Computed values

Compound; Case; Method; Remark; Result
hydroxylated (-111) face of monoclinic-phase HfO2 bearing 2.3 terminal and 2.3 bridging OH groups per square nanometer; "F atom (in F3S; bonded to S; F-S 1.70 Å) of reacted SF4 (split into F3S (on O) and F (on Hf)), coverage 0.76 per nm²"; PBEsol ΔSCF on r2SCAN+rVV10 geometries; "not checked against measurements; other products may be lower"; F 1s chemical shift referenced to gas-phase SF4, mean of 4 F bonded to S -3.95 eV
periclase (magnesium oxide); F-for-O substitution neighboring a Na-for-Mg substitution, charge 0, atom: F with 5 Mg at 2.09 to 2.22 Å and 1 Na at 2.22 Å, part of the defect; PBEsol ΔSCF on r2SCAN geometries; such values missed their lab check, which had only other elements; F 1s BE shift referenced to the fluorine-on-oxygen defect with charge +1 -0.58 eV